Computed values

Formula	System	Functional	Remark	Result
F_O in low-density a-InGaZnO4 (5.24 g/cm³)	host O site (original neighbors: Ga 1.83 Å, Zn 1.98 Å, In 2.05 Å), Fermi level: CBM, references: 1/2 F2, 1/2 O2	HSE06 (relaxed in HSE06)	a learned potential made the glass; not checked against measurements; one site in one model; includes a lasting rearrangement of the glass	formation energy (charge -1) -0.37 eV
SiH2N(C(CH3)(NCH3))(CH3) adsorbed on Ni(111)	-	rev-vdW-DF2	this method missed its lab check	formation energy (against CH4(g), NH3(g), SiH4(g) and H2(g)) 1.73 eV
CH3C(CH2)C(CH3)CH3/Ru(10-11)	-	rev-vdW-DF2	this method missed its lab check	formation energy (against CH4(g) and H2(g)) 3.08 eV
O interstitial in an amorphous In-Ga mixed oxide (In:Ga = 2:1 by moles of metal)	at a site where it rests at charge 0 as a peroxide ion, with O bonded to In at 2.14 Å, In at 2.15 Å, and O bonded to In at 2.27 Å, In at 2.28 Å, In at 2.63 Å, Fermi level at the conduction band minimum, against ½O2	DFT-HSE06	a learned potential made the glass; not checked against measurements, and a related check on crystals missed; one site in one model; includes a lasting rearrangement of the glass	formation energy (charge 0) 0.53 eV
N on O's site in amorphous In-Ga-Zn oxide (In:Ga:Zn = 1:1:4)	at an O site originally bonded to Zn at 1.94 Å, Zn at 1.99 Å, Zn at 2.01 Å, Zn at 2.02 Å, Fermi level at the conduction band minimum, against ½N2 and ½O2	DFT-r2SCAN	a learned potential made the glass; not checked against measurements, and a related check on crystals missed; one site in one model; may include the glass's own relaxation; includes a lasting rearrangement of the glass	formation energy (charge +1) 5.16 eV
CH3CH2C/Mo(110)	-	rev-vdW-DF2	this method missed its lab check	formation energy (against CH4(g) and H2(g)) 1.23 eV
Sc(MeCp)2 adsorbed on Sc/Si-terminated ScSi(010) (axes c < a < b)	-	RPBE//rev-vdW-DF2	the same calculation in rev-vdW-DF2 missed its lab check	formation energy (against Sc(s), CH4(g) and H2(g)) 11.99 eV
H interstitial in an amorphous In-Ga mixed oxide (In:Ga = 1:1 by moles of metal)	site average, EF at the conduction-band edge, referenced to ½H2	HISS	a learned potential made the glass; not checked against measurements; some of its traps are shallow in r2SCAN, and may ionise in a larger cell	formation energy (charge -1) 0.49 eV